First-principles data

crystal; space group; system; functional; remark; result
Zr2Se3Te; C2/m; +1.5% uniaxial strain along [010], other dimensions held; r²SCAN+D3(BJ); -; "strain energy 1.817 meV/atom; uniaxial stress σ (positive in tension) 1.508 GPa"
γ-MoC; P-6m2; +1.5% biaxial strain in the (0001) plane, other dimensions held; PET-OMAD-S (machine-learned potential); -; "strain energy 10.01 meV/atom; average in-plane normal stress (+ tensile, − compressive) 10.21 GPa"
NbCr6Mo; P4/mmm; +2.25% shear strain between [100] and [001]; PET-OMat-S (machine-learned potential); -; "strain energy 1.604 meV/atom; σ_shear 1.744 GPa"
W3Mo4; Fmm2; ε = +1.6% along [001], all other strain components zero; EAM (force field); -; "strain energy 5.775 meV/atom; uniaxial stress σ (positive in tension) 7.223 GPa"
VRhCoIr; Pmmm; under biaxial strain of -0.8% in the (001) plane; PET-OMat-S (machine-learned potential); -; "strain energy 2.218 meV/atom; average in-plane normal stress (+ tensile, − compressive) -3.520 GPa"
Al2Te3; I4_1md; +1.2% [110] uniaxial strain; GGA-PBEsol; -; "strain energy 0.152 meV/atom; uniaxial stress σ (positive in tension) 0.128 GPa"
Y2ScAlN4; C2/m; +1% [010] uniaxial strain; PET-MAD-S 1.6 (machine-learned potential); -; "strain energy 1.046 meV/atom; uniaxial stress σ (positive in tension) 2.626 GPa"
SrCu6F8; R-3; under biaxial strain of +0.75% in the (0001) plane; MACE-MPA-0 (machine-learned potential); -; "strain energy 0.332 meV/atom; average in-plane normal stress (+ tensile, − compressive) 0.542 GPa"
ε-Fe2N-type W2C; -; ε = +1.6% along [0001], all other strain components zero; PET-OMat-S (machine-learned potential); -; "strain energy 4.735 meV/atom; uniaxial stress σ (positive in tension) 7.303 GPa"
Ti2PtAl3; P6_3/mmc; under biaxial strain of +2% in the (0001) plane; MS-B86bl; doubtful; "strain energy 9.164 meV/atom; average in-plane normal stress (+ tensile, − compressive) 4.665 GPa"
CdHgZn2Te4; Cm; under biaxial strain of -1% in the (001) plane; GGA-PBEsol; -; "strain energy 1.525 meV/atom; average in-plane normal stress (+ tensile, − compressive) -0.654 GPa"
PdS2O5; C2/c; under biaxial strain of -1.2% in the (010) plane; rev-vdW-DF2; -; "strain energy 0.514 meV/atom; average in-plane normal stress (+ tensile, − compressive) -0.281 GPa"